First-principles data

compound & space group & functional & heat of formation [eV per atom] \\
\hline
PdNi & C2/m, #12 & DFT-PBE & 0.03 \\